Simulation summary

Compound, Space group, Theory, Density of states within about 0.4 eV of the Fermi energy [states/eV per atom]
hexagonal Zn2Ag3Sc, P6_3/mmc, r2SCAN+SOC, 0.481